Simulation summary

HfO2(-111) (monoclinic, clean surface), band of the antisymmetric Mo-F stretch of F bonded to Mo (one mode per cell) at the reacting site after the step MoF6 → MoF5* + F*, 1.3 nm² per periodic cell
functional: r²SCAN+rVV10
remark: not checked against measurements; other bonds also changed, which the equation doesn't show; the product may have lower forms
I_IR per cell (E ⊥ surface): 0.0 km/mol

Q³ α-cristobalite SiO2(101) surface (4.9 SiOH nm⁻²), band of the Si-O stretch of OH bonded to Hf and Si (mixed with the torsion of OH bonded to Si; 2 modes per cell) at the reacting site before the step Hf-O-H* + HfCl4 → Hf-O-HfCl3* + HCl (earlier: HfCl4 binds at O-H and loses Cl as HCl, then H2O replaces the grafted group's Cl with OH, releasing HCl (three times)), 1.6 nm² per periodic cell
functional: rev-vdW-DF2
remark: not checked against measurements
I_IR per cell (E ⊥ surface): 18 km/mol